formula & space group & system & functional & remark & result \\
\hline
ordered Hf$_{0.5}$Zr$_{0.5}$O$_2$ & Cmmm, No. 65 & Li$_{\mathrm{Zr}}$ defect & DD-RSH-CAM & a further charge may be stable & highest thermodynamically stable charge state 3 e; lower end of the stable charge-state range -3 e \\
(101) face of alpha-cristobalite SiO$_2$ carrying 4.9 hydroxyls per square nanometre as single silanols & - & N atom (in a molecule with no bond to the surface; bonded to C and Mo; one of 2 alike) of intact adsorbed Mo(NtBu)2(NMe2)2, adsorbate coverage of 0.61 per nm² & PBEsol ΔSCF on r²SCAN+rVV10 geometries & its lab check passed, but had no case like this & N 1s BE (vs. E$_{vac}$ of the adsorbate-free surface, one-point calibration to experiment) 403.24 eV \\
SiH$_2$OCH(CH$_3$)$_2$* → SiHOCH(CH$_3$)$_2$* + H* on the Si/Ti-terminated C54-TiSi$_2$(131) surface (lattice parameters a < b < c) & - & - & optB88-vdW//rev-vdW-DF2 & not checked against measurements & reaction energy E$_{rxn}$, non-interacting separate adsorbates 0.10 eV \\
cubic Mo (molybdenum) & Im-3m, No. 229 & Ni substituting for Mo at a ⟨100⟩ edge dislocation, b = ⟨100⟩, line direction ⟨011⟩, slip plane (011), defect spacing of 8.9 Å along the line & RPBE on PBEsol geometries & the same calculation in r2SCAN missed its lab check in other metals & defect–dislocation binding energy, positive for attraction 1.86 eV \\
cubic diamond (carbon) & - & Si$_{\mathrm{C}}$-V$_{\mathrm{C}}$ pair, N↑ − N↓ equivalent to 1 μB at q = +1 and 2 μB at q = 0 & r2SCAN & one charge would lose its carrier to a band; such values missed their lab check & accepting-mode phonon energy ħΩ for charge state +1, along the +1/0 configuration coordinate 123 meV; Franck–Condon energy E$_{FC}$ in final charge state 0, from the ground-state geometry of initial charge state +1 0.03 eV; electron–phonon coupling strength (Huang–Rhys factor) in charge state 0, from the geometry of charge state +1 0.25; accepting-mode phonon energy ħΩ for charge state 0, along the +1/0 configuration coordinate 126 meV; photoluminescence linewidth at 0 K for recombination of a conduction-band electron with the defect in charge state +1 0.15 eV \\
Si(111) slab bearing a single chemisorbed OH on every top-layer atom & - & band of the antisymmetric C-H stretch of CH3 bonded to Si (6 modes per cell) at the reacting site after the step O-H* + SiMe3(NMe2) → O-SiMe3* + HNMe2, in-plane cell area of 1.2 nm² & rev-vdW-DF2 & an idealized termination; the product may have lower forms & average bond length for the stretching mode 1.103 Å \\
amorphous HfO2 with 6.7 OH per nm², then modified (OH replaced by Cl: 6.7 per nm²) & - & recoil ejection of HfCl from the surface, kick along the outward normal to the group HfCl as a whole with ligands that it shared with its neighbours, which has 3 Hf-O, 3 Hf-Cl and 1 Cl-Hf bonds to the surface and whose Hf lies 3.66 Å below the highest atom, 1.19 nm² cell at 0 K, one trajectory after a recoil of 15.38 eV & r²SCAN molecular dynamics & may be off, as the trajectory didn't conserve energy well; a learned potential made the glass & potential energy gain after 179.74 fs 9.88 eV; potential energy gain after 227.74 fs 9.65 eV; potential energy gain after 296.69 fs 10.25 eV; potential energy gain after 376.18 fs 9.85 eV; potential energy gain after 436.18 fs 10.15 eV; potential energy gain after 505.14 fs 9.96 eV \\
amorphous Si$_3$N$_4$ functionalized with NH$_2$ (4.3/nm²) and NH (4.3/nm²) & - & etch step (*N)3Si(NH2) + HCl(g) → (*N)3SiCl + NH3(g) (HCl replacing NH2), reaction site: Si, initial bonds to N: 1.73, 1.73, 1.79 and 1.79 Å, bond broken: 1.73 Å, cell area: 1.16 nm² & HSE06-D3(BJ)//r²SCAN+rVV10 & not checked against measurements; its edge-sharing tetrahedra may be unusually reactive; one patch of a glass that a learned potential made; one site of one small amorphous model; the surface is metastable, as it has a lower form & E(separated products) − E(separated reactants) -0.51 eV; energy of the adsorbed products relative to the separated reactants -1.04 eV; desorption energy of the gas-phase product 0.52 eV \\
S at the (10-13)[1-210] symmetric tilt grain boundary of hcp Ru & - & Ru substitutional site, 0.9 Å off the boundary plane, 1 solute/0.67 nm² & r2SCAN & this method missed its lab check & ΔE$_{seg}$ (bulk Ru substitutional reference, negative = exothermic segregation) -0.42 eV \\
hexagonal gallium(III) nitride & - & Ca$_{\mathrm{Ga}}$-P$_{\mathrm{N}}$ pair, total magnetization (μB): 0 for q = +1, 1 for q = 0, metastable minimum for q = +1 & DD-r²SCAN & it has rearranged away from the named sites; such values missed their lab check & Franck–Condon energy E$_{FC}$ in final charge state 0, from the ground-state geometry of initial charge state +1 2.94 eV \\
amorphous Si2N2O with 1.7 NH2, 3.4 OH and 3.4 NH per nm², after adsorbing 0.8 HF per nm² & - & 1.18 nm² cell & r²SCAN+rVV10 & a rebuilt layer, which a real surface needn't reach; one patch of a glass that a learned potential made; the starting surface has a lower form & mean Bader charge before modification of surface Si bonded to 1 F of the added atoms 3.25 e; mean Bader charge of surface Si bonded to 1 added F, after modification 3.29 e; mean length of the intact back bonds to N, O before the modification (surface Si bonded to 1 F of the added atoms) 1.700 Å; mean length of the intact back bonds to N, O after the modification (surface Si bonded to 1 F of the added atoms) 1.689 Å \\
bare Rh(111) & - & ordered monolayer of the carboxylic acid C12H25NO2 (R-COOH → RCOO* + ½ H2, R = 11-aminoundecyl) & optB88-vdW on rev-vdW-DF2 geometries & this kind of calculation missed its lab check & surface coverage that minimizes the energy per molecule (out of 4.02, 4.6 and 5.36) 4.02 molecules/nm² \\
the aqueous cleavage of the Sn-O bond of Sn(CH3)2(OH)-OSn(OH)2CH3 (a cluster model of a tin-oxo resist) by H3PO4 & - & 3 further explicit waters, etchant at 1 mol/L, a path on which the metal first binds the new group & ωB97M-V/SMD//B3LYP-D4 & this method missed its lab check; the change with temperature is unreliable; rough, as its top isn't a saddle; the metal has fewer neighbors than in many solids, so may react far more easily than its film; the metal may hold too few waters; ωB97M-V's barriers on metals are below measured ones; forms with a further bridge, which can be much lower, were left out & ΔG‡ at 80 °C (maximum rise in G from the reactants or any prior minimum) 32.5 kJ/mol; log10 of the pseudo-first-order Eyring rate constant per bond in s⁻¹ at 80 °C and 1 mol/L etchant 8.1; ΔG‡ at 160 °C (maximum rise in G from the reactants or any prior minimum) 33.9 kJ/mol; log10 of the pseudo-first-order Eyring rate constant per bond in s⁻¹ at 160 °C and 1 mol/L etchant 8.9 \\
α-aluminum oxide & R-3c, No. 167 & Zr$_{\mathrm{Al}}$-H$_{\mathrm{i}}$ pair, charge +1, spin 1/2, about C1 symmetry, nucleus: O with 4 Al at 1.88 to 2.00 Å and 1 H at 2.12 Å, 2.12 Å from the atom with the most spin & PBEsol on HSE06 geometries & this charge is never the stable one & ¹⁷O isotropic hyperfine coupling constant -15.6 MHz; anisotropic part b of the ¹⁷O hyperfine interaction (A∥ = a$_{iso}$ + 2b) -6.38 MHz; ¹⁷O nuclear quadrupole coupling e²Qq/h 2.04 MHz; integrated spin magnetization in the atom's Voronoi volume 0.037 electrons \\
3-atom In cluster on bare β-Mo$_2$N(001) & - & non-reacted adsorption configuration & PBEsol & the same calculation in r2SCAN+rVV10 missed its lab check & relative energy of the upright or heaped isomer with respect to the flat-lying isomer 0.75 eV \\
(CH$_3$)$_3$CNH$_2$(ads) → CH$_3$C(CH$_2$)(CH$_3$)NH$_2$(ads) + H(ads) on Ir(111) at a CO precoverage of 7.8 nm⁻² & - & in-plane cell area 1.03 nm² & r²SCAN+rVV10//rev-vdW-DF2 & the same calculation in rev-vdW-DF2 missed its lab check on clean surfaces' barriers; the layer rearranges into a higher form than its reference, and a lower one may exist & activation energy from the adsorbed reactant 1.12 eV; transition-state level on the energy profile, with the gas-phase reactant as zero -0.05 eV; ΔE$_{TS}$ relative to the clean surface (gas-phase reference for both) 1.22 eV \\
wet-etch step in which aqueous HF cleaves the Si-H bond on silicon (modeled as the cluster SiH(SiH$_3$)$_2$-H) & - & extra explicit waters: 4, etchant: 1 M, mechanism: associative & ωB97M-V/SMD//B3LYP-D4 & this method missed its lab check; no saddle was found, so a constrained structure stands in for it & relative electronic energy of TS1 (Si–F bond forming, separated reactants = 0) 22.1 kJ/mol \\
bare GaSb(110) & - & etch step CH2F2(g) → CH2F (on 1 Sb) + F (on 1 Ga) (CH2F2 breaking its C-F bond), 1.58 nm² cell & r²SCAN+rVV10 & not checked against measurements & energy barrier from the adsorbed reactants to the transition state 0.82 eV; energy of the transition state with respect to the infinitely separated reactants 0.49 eV; back-reaction barrier 1.25 eV; overall activation energy (maximum energy increase from any state to any subsequent state) 0.82 eV \\
cubic AlP (aluminium phosphide) & F-43m, No. 216 & mode I cleavage on (111), fracture surfaces ending in Al and P layers respectively, originally 2.37 Å apart & r2SCAN & on a k-mesh that may miss the band edges & calculated bandgap at a rigid opening displacement of 0.15 Å 1.88 eV; calculated bandgap at a rigid opening displacement of 0.3 Å 1.74 eV; calculated bandgap at a rigid opening displacement of 0.45 Å 1.55 eV; calculated bandgap at a rigid opening displacement of 0.6 Å 1.34 eV; calculated bandgap at a rigid opening displacement of 0.64 Å 1.29 eV; calculated bandgap at a rigid opening displacement of 0.8 Å 1.07 eV \\
amorphous In-Ga oxide (In:Ga = 1:1) & - & O atom (neighbours Ga at 1.86 Å (which has 4 O), In at 2.19 Å (5 O), In at 2.21 Å (6 O), In at 2.45 Å (6 O); 2.72 Å from the defect) at interstitial H (charge -1; as H on metal; nearest metals In at 1.8 Å, In at 2.1 Å, In at 3.1 Å, Ga at 3.3 Å and Ga at 3.3 Å) & HSE06 on r²SCAN geometries & such values missed their lab check; a learned potential made the glass; usually not the lowest form at this charge; includes a lasting rearrangement of the glass & ¹⁷O QCC (C_Q) -3.90 MHz; asymmetry parameter η of the electric field gradient tensor 0.50 \\
amorphous In-Ga-O with In:Ga = 1:5 & - & Ga atom (neighbours O at 1.85, 1.86 and 1.87 Å; H at 1.55 Å; nearest metal Ga at 3.04 Å; 1.55 Å from the defect) at an O vacancy holding one H (charge +1; as H on metal; the missing O was bonded to 3 Ga; nearest metals Ga at 1.9 Å, Ga at 2.1 Å, Ga at 2.4 Å, Ga at 3.4 Å and Ga at 3.6 Å) & r2SCAN & not checked against measurements; a learned potential made the glass; includes a lasting rearrangement of the glass; without the cell's charged background, about 0.2 eV higher per unit of positive charge; with the core hole its sign may differ & initial-state Ga 1s binding energy relative to the average for gallium in the defect-free film -0.26 eV; initial-state gallium 1s core-electron binding energy minus that of the same atom without the defect -0.16 eV \\
Ni interstitial in amorphous SiOCN with an H content of 11% & - & 0 charge state, average over supercells & PBEsol on r²SCAN geometries & not checked against measurements; the glass is a bond-switching model; a lower path may be missing & migration energy barrier to a distance of 10 Å, referenced to the lowest site 2.43 eV \\
bare Cu(100) & - & ordered monolayer of the amine C6H7N (R-NH2 → RNH2*, R = phenyl) & optB88-vdW on rev-vdW-DF2 geometries & this kind of calculation missed its lab check; at one density or more, not every molecule is bonded to the surface & surface coverage that minimizes the energy per molecule (out of 3.94, 4.51 and 5.26) 3.94 molecules/nm² \\